Computed values

compound, symmetry, system, theory, result, experiment
rock-salt BaS, Fm-3m, "(001) surface, 16.1 Å film", DFT (PBE), ionization potential 4.2 eV, "BaS (cubic, Fm-3m): ionisation energy 4.9 eV (298 K, photoelectric threshold)"
HfZrN2, P4/mmm, "(110) surface, 4.5 Å film", DFT (PBEsol), vacuum work function 2.8 eV, -